DFT results

## amorphous In-Ga-Zn-O (In:Ga:Zn = 4:1:1), O atom (neighbours In at 2.14 Å (which has 5 O), In at 2.20 Å (6 O), In at 2.26 Å (6 O), In at 2.27 Å (5 O); 3.6 Å from the defect) at an O vacancy (charge +2; the missing O was bonded to 3 In; nearest metals In at 2.3 Å, In at 2.4 Å, In at 2.8 Å, In at 3.6 Å and In at 3.6 Å)
r2SCAN with half a core hole results
remark: such values missed their lab check; a learned potential made the glass; includes a lasting rearrangement of the glass
O K-edge NEXAFS onset shift referenced to the same atom without the defect: -0.41 eV
E_centroid(with defect) − E_centroid(without defect) for the same atom's O K-edge absorption: -0.22 eV

## a-Ga2O3, O atom (of a hydroxyl; neighbours Ga at 1.91 Å (which has 4 O), Ga at 2.05 Å (6 O), Ga at 2.30 Å (6 O); H at 0.976 Å; 0.98 Å from the defect) at interstitial H (charge +1; as a hydroxyl; nearest metals Ga at 2.3 Å, Ga at 2.4 Å, Ga at 2.7 Å, Ga at 2.7 Å and Ga at 3.0 Å)
LAK with a full core hole on r2SCAN geometries results
remark: such values missed their lab check; a learned potential made the glass
O K-edge NEXAFS onset shift referenced to the same atom without the defect: 1.67 eV
E_centroid(with defect) − E_centroid(without defect) for the same atom's O K-edge absorption: 0.48 eV

## amorphous In-Ga-Zn-O (In:Ga:Zn = 2:3:1), O atom (of a hydroxyl; neighbours Ga at 2.03 Å (which has 5 O), Ga at 2.05 Å (6 O), Ga at 2.28 Å (6 O); H at 0.978 Å; 0.98 Å from the defect) at interstitial H (charge +1; as a hydroxyl; nearest metals Ga at 2.4 Å, Ga at 2.5 Å, In at 2.7 Å, Ga at 2.9 Å and Ga at 3.0 Å)
r2SCAN with a full core hole results
remark: such values missed their lab check; a learned potential made the glass
O K-edge NEXAFS onset shift referenced to the same atom without the defect: 1.58 eV
E_centroid(with defect) − E_centroid(without defect) for the same atom's O K-edge absorption: 0.52 eV

## amorphous In-Ga-Zn oxide (In:Ga:Zn = 3:2:1), O atom (neighbours Ga at 1.84 Å (which has 4 O), In at 2.11 Å (6 O), In at 2.14 Å (5 O); 2.73 Å from the defect) at an O vacancy (charge 0; the missing O was bonded to 1 In and 2 Ga; nearest metals In at 1.7 Å, Ga at 1.8 Å, Ga at 2.6 Å, Ga at 3.1 Å and In at 3.8 Å)
LAK with a full core hole on r2SCAN geometries results
remark: such values missed their lab check; a learned potential made the glass
O K-edge NEXAFS onset shift referenced to the same atom without the defect: 0.09 eV
E_centroid(with defect) − E_centroid(without defect) for the same atom's O K-edge absorption: -0.13 eV

## amorphous In-Ga-Zn-O (In:Ga:Zn = 1:4:1), O atom (neighbours Ga at 1.91 Å (which has 5 O), Zn at 2.12 Å (4 O), In at 2.12 Å (5 O), In at 2.37 Å (6 O); 2.41 Å from the defect) at an O vacancy (charge +2; the missing O was bonded to 2 Ga and 1 Zn; nearest metals Ga at 1.9 Å, Zn at 2.1 Å, Ga at 2.6 Å, Ga at 3.4 Å and Ga at 3.4 Å)
LAK with a full core hole on r2SCAN geometries results
remark: such values missed their lab check; a learned potential made the glass; includes a lasting rearrangement of the glass
O K-edge NEXAFS onset shift referenced to the same atom without the defect: 0.26 eV
E_centroid(with defect) − E_centroid(without defect) for the same atom's O K-edge absorption: -0.07 eV

## amorphous In-Ga-Zn oxide (In:Ga:Zn = 5:1:3), O atom (of a hydroxyl; neighbours In at 2.18 Å (which has 5 O), In at 2.20 Å (6 O), Zn at 2.38 Å (5 O); H at 0.998 Å; 1.0 Å from the defect) at interstitial H (charge +1; as a hydroxyl; nearest metals Zn at 2.4 Å, Ga at 2.4 Å, In at 2.4 Å, In at 2.5 Å and Zn at 2.6 Å)
r2SCAN with a full core hole results
remark: such values missed their lab check; a learned potential made the glass
O K-edge NEXAFS onset shift referenced to the same atom without the defect: 1.91 eV
E_centroid(with defect) − E_centroid(without defect) for the same atom's O K-edge absorption: 0.90 eV

## InGaZnO4 (amorphous, low density, 5.53 g/cm³), O atom (neighbours Ga at 1.82 Å (which has 4 O), Ga at 1.86 Å (4 O), Zn at 2.02 Å (4 O); 2.41 Å from the defect) at an O vacancy (charge +2; the missing O was bonded to 3 Ga and 1 Zn; nearest metals Ga at 2.1 Å, Zn at 2.3 Å, Ga at 2.4 Å, Ga at 2.4 Å and Ga at 3.1 Å)
LAK with a full core hole on r2SCAN geometries results
remark: such values missed their lab check; a learned potential made the glass
O K-edge NEXAFS onset shift referenced to the same atom without the defect: 0.15 eV
E_centroid(with defect) − E_centroid(without defect) for the same atom's O K-edge absorption: -0.29 eV